Task: estimate the r²SCAN result for SnGe (P63mc, hexagonal).
Answer: volume per atom 28.7 Å³/atom

Task: estimate the GFN1-xTB (tight binding) result for SiGe (P3m1).
Answer: volume per atom 23.1 Å³/atom

Q: What does PBEsol give for Mn2AuGa (P4/mmm)?
A: The volume per atom is 14.5 Å³/atom.

Q: What does r²SCAN give for Li2CdPd (Fm-3m, cubic)?
A: The volume per atom is 15.0 Å³/atom.